{"formula": "WSTe", "sg": "R3m, no. 160", "case": "at a pressure of 4 GPa", "xc": "PBE+D3(BJ)", "hole effective mass mh* harmonically averaged over directions [m_e]": 0.687}
{"formula": "InGaAl2Sb4", "sg": "Pmm2", "case": "at 4 GPa", "xc": "DFT (PBE)", "hole effective mass mh* harmonically averaged over directions [m_e]": 0.135}